DFT results

Within r2SCAN+rVV10, single Cs atom on a suspended 1T-PtSe2 monolayer containing a single Pt vacancy (at its adsorption site for approach from above) is found to have a net Bader charge of Cs of 0.87 e, a site-projected moment of Cs (Hirshfeld scheme) of 0.01 μ_B, a total magnetic moment of 1 μ_B and a minimum Cs–Se distance of 3.43 angstrom.